First-principles data

crystal  space group  case  theory  remark  result
Si3Ni2  Immm  using the Al3Ni2 cell parameters  r2SCAN  -  density of states within about 0.2 eV of the Fermi level 0.492 states/eV per atom
Rh3Ag2Sb  P-3m1  -1.2% (0001) biaxial strain  r2SCAN  -  density of states within about 0.2 eV of the Fermi level 0.789 states/eV per atom; energy relative to the unstrained cell 4.813 meV/atom; mean in-plane stress, positive in tension -4.154 GPa
ordered Ta0.5Nb0.5RhPtZn  C222  -  OFR2  -  density of states within about 0.2 eV of the Fermi level 0.355 states/eV per atom
Y2NiZnSi2  Pmm2  at a pressure of 10 GPa  AM05  doubtful: it relaxed to a cell whose proportions differ from the given one's by over 8%  density of states within about 0.2 eV of the Fermi level 0.474 states/eV per atom
NiCu4  I4/m  +1.2% (001) biaxial strain  AM05  -  density of states within about 0.2 eV of the Fermi level 0.425 states/eV per atom; energy relative to the unstrained cell 1.499 meV/atom; mean in-plane stress, positive in tension 1.704 GPa
HfPdGe  P-6m2  -  PBEsol  -  density of states within about 0.2 eV of the Fermi level 0.369 states/eV per atom; mean Fermi velocity 5.708 10⁵ m/s; shear modulus (Hill average) 72.25 GPa; Young's modulus (Hill average) 189.3 GPa; elastic constant C11 292.4 GPa; elastic constant C12 143.6 GPa
CdCuOS  P4/nmm  +0.75% (100) biaxial strain  LDA  -  density of states within about 0.2 eV of the Fermi level 0.278 states/eV per atom
MgLaZn2Ge2  P-3m1  -  HSE06  -  density of states within about 0.2 eV of the Fermi level 0.257 states/eV per atom
IrCuAl4  C2/m  -  HSE06  -  density of states within about 0.2 eV of the Fermi level 0.203 states/eV per atom; shear modulus (Hill average) 65.51 GPa; Young's modulus (Hill average) 169.8 GPa; Poisson's ratio (Hill average) 0.296; longitudinal speed of sound in a polycrystal 5.653 km/s; transverse speed of sound in a polycrystal 3.042 km/s
LaMoGeN  P4/nmm  -  r2SCAN  -  density of states within about 0.2 eV of the Fermi level 0.317 states/eV per atom
FeGaSn  F-43m  -  r2SCAN  not the ground state; doubtful  density of states within about 0.2 eV of the Fermi level 0.944 states/eV per atom; mean Fermi velocity 3.998 10⁵ m/s
Ti4CN2  I4/mmm  -  r2SCAN  -  density of states within about 0.2 eV of the Fermi level 0.587 states/eV per atom
NiAs-type titanium(II) sulfide  -  -2.4% (10-10) biaxial strain  HISS  doubtful: the average over energy may be far from the value at the Fermi level itself, and can even change the other way  density of states within about 0.2 eV of the Fermi level 0.300 states/eV per atom
MgNbPt2  P4/mmm  -  AM05  doubtful  density of states within about 0.2 eV of the Fermi level 0.403 states/eV per atom; mean Fermi velocity 5.911 10⁵ m/s
Mn3N  P6322  -  OFR2  not the ground state  density of states within about 0.2 eV of the Fermi level 1.087 states/eV per atom; spin polarisation near the Fermi level 22.56 %; largest spin moment on one atom 1.357 μB
TiRh7  Fm-3m  +3% (001) biaxial strain  optB88-vdW  -  density of states within about 0.2 eV of the Fermi level 1.007 states/eV per atom; energy relative to the unstrained cell 29.57 meV/atom; mean in-plane stress, positive in tension 10.24 GPa